Crystal	Method	Result
Sn center in Al36Ga12N48 at +1.5% lattice strain	HSE (32% exact exchange) with Kumagai-Oba charge correction	(+/−) depth 0.528 eV; correlation energy U -0.127 eV; optical ionisation energy 1.88 eV
Sn center in Al22Ga26N48 at −2% lattice strain	HSE (32% exact exchange) with Kumagai-Oba charge correction	(+/−) depth 0.358 eV; correlation energy U -0.119 eV; optical ionisation energy 1.95 eV
O in Al25Ga23N48	VASP (PBEsol, Makov-Payne)	(+/−) depth -0.295 eV; correlation energy U 0.677 eV
Ge-doped Al38Ga10N48	our DFT code (r2SCAN, Freysoldt)	(+/−) depth 0.187 eV; correlation energy U -0.270 eV; optical ionisation energy 1.81 eV
O-doped Al24Ga24N48	HSE (32% exact exchange) with Kumagai-Oba charge correction	(+/−) depth 0.224 eV; correlation energy U -0.362 eV; optical ionisation energy 1.60 eV
Si-doped Al44Ga4N48	VASP (PBEsol, Makov-Payne)	(+/−) depth -0.388 eV; optical ionisation energy 1.07 eV
Se-doped Al28Ga20N48	our DFT code (r2SCAN, Freysoldt)	(+/−) depth -0.543 eV; correlation energy U 1.18 eV; optical ionisation energy 0.0799 eV
S center in Al39Ga9N48 at −2% lattice strain	our DFT code (r2SCAN, Freysoldt)	(+/−) depth -0.189 eV; correlation energy U 0.483 eV
Ge in Al18Ga30N48	VASP (PBEsol, Makov-Payne)	(+/−) depth -0.801 eV; correlation energy U 1.68 eV
C in Al12Ga36N48 at +1% strain	VASP (PBEsol, Makov-Payne)	(+/−) depth -0.534 eV; correlation energy U 1.14 eV
Ge in Al40Ga6In1B1N48 at −2% strain	VASP (PBEsol, Makov-Payne)	(+/−) depth -0.0636 eV; correlation energy U 0.235 eV; optical ionisation energy 1.08 eV
Se in Al48N48 at +1.25% strain	HSE (32% exact exchange) with Kumagai-Oba charge correction	(+/−) depth 0.333 eV; optical ionisation energy 1.25 eV